| compound | symmetry | case | theory | result |
|---|---|---|---|---|
| Ni3InSnSe2 | R-3m | wavelength: 633, thickness: 10 | PBEsol, from the optical spectrum | free-carrier plasma frequency ωp 3.67 eV |
| ZrTi3Sn4O12 | I4mm | - | hybrid DFT (HSE06) | magnetic moment 0.0 μ_B/atom |
| cubic Rh7Sc4Ge6 | Im-3m, #229 | - | DFT (r2SCAN) | electrical resistivity of a square nanowire 8 nm wide at 300 K (r2SCAN, with any SOC correction) 63.6 uOhm cm; electron transport relaxation time τtr at 300 K (Drude model, r2SCAN, incl. any SOC correction) 14.0 fs; electrical resistivity due to phonon scattering at 77 K in the Ziman approximation, using r2SCAN with any correction for spin-orbit interaction 5.84 uOhm cm; ωp (r2SCAN + SOC correction, if any) 2.89 eV; temperature coefficient of the phonon-limited resistivity at 300 K 0.368 % per K; resistivity anisotropy ρ_max/ρ_min (r2SCAN, with any spin-orbit correction) 1.00 |
| monoclinic Mg3Ba2F10 | C2/m, #12 | - | G0W0 from r²SCAN (with r²SCAN's spin-orbit coupling added) | calculated spin-orbit-corrected G0W0 minimum direct gap 11.82 eV; calculated G0W0+SOC direct–fundamental gap difference 0.00 eV |